{"formula": "In4AlAs2Sb3", "sg": "Imm2", "xc": "DFT (LDA)", "formation energy [eV/atom]": -0.16}
{"formula": "GaLiSiSe₄", "sg": "I-4", "xc": "r2SCAN+D3(BJ)", "remark": "doubtful: it includes the strain energy of another functional's geometry", "formation energy [eV/atom]": -0.82}
{"formula": "Al₃BN₂Sb₂", "sg": "P3m1", "xc": "hybrid DFT (HSE06)", "formation energy [eV/atom]": -0.31}
{"formula": "AuPd2Zn", "sg": "P4/mmm", "xc": "PET-OMAD-S (machine-learned potential)", "formation energy [eV/atom]": -0.36}